Computed values

β′-AgZn (space group Pm-3m)
functional: r²SCAN
ε_1 at 633 nm: -12
imaginary relative permittivity (2nk) at 633 nm: 2.8

YPt6Sn (space group P4/mmm)
functional: r²SCAN
ε_1 at 633 nm: 6.3
imaginary relative permittivity (2nk) at 633 nm: 29

Pt2CoAl (space group I4/mmm)
functional: r²SCAN
ε_1 at 633 nm: 1.7
imaginary relative permittivity (2nk) at 633 nm: 24

Y4SiPTe2 (space group P2/m)
functional: r2SCAN+rVV10
ε_1 at 633 nm: 6.9
imaginary relative permittivity (2nk) at 633 nm: 9.3

TiV6Mn2 (space group C2/m)
functional: r²SCAN
ε_1 at 633 nm: 3.6
imaginary relative permittivity (2nk) at 633 nm: 34

NdRu3B2 (space group P6/mmm)
functional: r²SCAN
ε_1 at 633 nm: -1.2
imaginary relative permittivity (2nk) at 633 nm: 15

Ti3Pd2Al3 (space group Immm)
functional: r²SCAN
ε_1 at 633 nm: -1.1
imaginary relative permittivity (2nk) at 633 nm: 22

MgCu4Zn8 (space group I4/m)
functional: r²SCAN
ε_1 at 633 nm: -7.8
imaginary relative permittivity (2nk) at 633 nm: 28